Simulation summary

| Formula | System | Method | Remark | Zn 1s binding energy shift in the initial-state approximation, relative to the Zn mean in the pristine film [eV] | Initial-state Zn 1s core-level binding energy shift relative to the same atom in the defect-free structure [eV] |
|---|---|---|---|---|---|
| amorphous InGaZnO<sub>4</sub> quenched at 3 K/ps | Zn atom (bonded to 4 O; to 5 O without the defect; 2.96 Å from the defect) at an O vacancy (charge +2; the missing O was bonded to 1 In, 1 Ga and 2 Zn; nearest metals Zn at 2.2 Å, In at 2.5 Å, Ga at 2.7 Å, Zn at 3.0 Å and In at 3.5 Å) | DFT-r2SCAN | not checked against measurements; a learned potential made the glass; includes a lasting rearrangement of the glass; without the cell's charged background, about 0.2 eV higher per unit of positive charge; with the core hole its sign may differ | 0.13 | 0.28 |